Simulation summary

H_i near the interfaces of the HfO2/SiO2/Si(110) stack (2.3 Å into the amorphous HfO2 from interface 3, the second interface of SiO2 with HfO2, bonded to 1 O at charge +1, bonded to 3 Hf at charge -1, Fermi level at the VBM of Si, against H2 molecules) was studied in HISS (remark: one site in one model; its depth differs with its charge; not checked against measurements), where its defect formation energy in charge state +1 equals -0.93 eV.

Ni at an interstitial site (Ni_{i}) in cubic BAs (uncharged) was studied in r2SCAN + T-matrix and Boltzmann transport (remark: this method missed its lab check; rough, as an atom is too loosely held to be harmonic), where its lattice thermal conductivity at 300 K for a defect concentration of 1 × 10¹⁷ cm⁻³ equals 1440 W/mK, its phonon heat conductivity for 1 × 10¹⁸ defects per cubic centimetre at 300 K equals 1340 W/mK, its lattice thermal conductivity κl (300 K, 1e19 defects/cm³) equals 835 W/mK, its lattice thermal conductivity (LTC) with 1 × 10^20 defects/cm^3 at T = 300 K equals 228 W/mK and its κph (T = 300 K, n_def = 1 × 10²¹ cm⁻³) equals 48.7 W/mK.

Within scalar-relativistic r2SCAN, the Li + Re system (two neutral atoms in free space) (lowest-lying state found, rV(r)/(Z_1Z_2) in atomic units) (remark: not checked against measurements) is found to have a screening function at an interatomic distance of 0.125 Å of 0.362, a screening function at an interatomic distance of 0.15 Å of 0.310, a screening function at an interatomic distance of 0.2 Å of 0.228, a screening function at an interatomic distance of 0.25 Å of 0.173, a screening function at an interatomic distance of 0.3 Å of 0.136 and a screening function at an interatomic distance of 0.35 Å of 0.108.

A Mg atom occupying a Si lattice site (Mg_{Si}) in beta-Si3N4 (charge 0, spin 1, about Cs symmetry, nucleus: N with 2 Si at 1.73 Å and 1 Mg at 2.02 Å, 3.09 Å from the atom with the most spin) was studied in r2SCAN on HSE06 geometries, where its e²Qq/h (¹⁴N) equals 2.87 MHz and its Voronoi atomic spin population ρ equals 0.518 electrons.

A Ga atom (bonded to 4 O; 1.72 Å from the defect) at an O vacancy (charge +2; the missing O was bonded to 2 In, 1 Ga and 1 Zn; nearest metals Ga at 1.7 Å, Zn at 2.1 Å, In at 2.4 Å, In at 2.5 Å and In at 3.5 Å) in amorphous In-Ga-Zn oxide (In:Ga:Zn = 2:3:1) was studied in DFT (r2SCAN) (remark: such values missed their lab check; a learned potential made the glass; includes a lasting rearrangement of the glass), where its ⁷¹Ga QCC (C_Q) equals 16.1 MHz and its asymmetry ηQ of the quadrupole coupling tensor equals 0.55.

C on O's site next to interstitial H in HfO2 (Pca21) (charge -1, at a 4-fold site of O, C1 symmetry, atom: the defect's H, with 1 C and 3 Hf as neighbours) was studied in DFT (r2SCAN), where its Einstein frequency along the stiffest axis (all other atoms fixed) equals 2872 cm⁻¹, its second-highest vibrational wavenumber from the single-atom partial Hessian (all other atoms frozen) equals 1015 cm⁻¹ and its single-atom vibrational frequency in the softest direction with all other atoms frozen equals 731 cm⁻¹.

Within ωB97M-V//ωB97X-D3(BJ), gaseous Rh(NMe2)2 (name: bis(dimethylamido)rhodium) (remark: a ground state's spin is unsure; spin-contaminated) is found to have a positive-ion energy change on relaxing from the neutral's geometry of -0.20 eV and a change in anion energy upon geometry optimization from the neutral structure of -0.01 eV.

A C atom (in C16H41HfN4; bonded to 3 H and C; 2.5 Å above the adsorbate-free surface's top heavy atom) of reacted Hf(NEt2)4 (turned into C16H41HfN4 (with H from the slab, on O)) on (101) surface of α-cristobalite SiO2 with a single-silanol density of 4.9 nm⁻² (adsorption density 0.61 nm⁻²) was studied in r2SCAN ΔSCF on r2SCAN+rVV10 geometries (remark: not checked against measurements; other products may be lower), where its core-level C 1s binding-energy shift (relative to C bonded to 3 H and C in gaseous Hf(NEt2)4) equals 0.63 eV, its initial-state part of the C 1s shift (relative to C bonded to 3 H and C in gaseous Hf(NEt2)4) equals 1.10 eV and its final-state (screening) part of the C 1s shift (relative to C bonded to 3 H and C in gaseous Hf(NEt2)4) equals -0.47 eV.

Within transition-state theory on HSE06-D3(BJ)//r2SCAN+rVV10, the reaction O-H* + B2H6 → O-BH2* + BH3* + H2 (with further changes of bonds) on amorphous Si2N2O (1.7 NH2/nm², 3.4 OH/nm², 3.4 NH/nm²) (A = 1.18 nm², P = 10 Pa) (remark: r2SCAN+rVV10 missed its lab check on sticking probabilities; a lower path may exist; its edge-sharing tetrahedra may be unusually reactive; one patch of a glass that a learned potential made; other bonds change too; the slab has a lower form) is found to have an Arrhenius activation energy of the reaction from the adsorbed state at 250 °C of 0.81 eV, a log10(k/s⁻¹) from the adsorbed state at 250 °C of 3.6, a log10(k_rev/s⁻¹) at 250 °C of 5.2 and a base-10 logarithm of the reactive sticking coefficient, 250 °C of -8.3.

The reaction H2O → OH* + H* (dissociative adsorption) on (2×2) oxygen-covered Ru(0001) surface at 1/4 monolayer coverage in hcp sites (A = 1.01 nm² per surface cell) was studied in r2SCAN+rVV10, where its transition-state Bader charge of the reacting Ru atom equals 0.26 e and its transition-state Bader charge of the reacting H atom equals 0.64 e.

Within PBEsol on HSE06 geometries, the Mg–F complex (Mg_{Zn}–F_{i}) in ZnGaInO4 (#10) (Ga and Zn ordered in rows, charge 0, spin 1/2, about C1 symmetry, nucleus: Ga with 5 O at 1.88 to 2.12 Å, 3.55 Å from the atom with the most spin) (remark: a lower, rearranged state exists; the isotropic part lacks core polarization) is found to have an A_iso(⁶⁹Ga) of -30.3 MHz and a Ga-69 dipolar hyperfine constant A_dip (A∥ = A_iso + 2A_dip) of 2.99 MHz.

Within ωB97M-V//ωB97X-D3(BJ), the gas-phase dissociation SbHMe2⁺ → SbMe2⁺ + H (remark: not checked against measurements) is found to have a dissociation energy D_0 of 2.05 eV.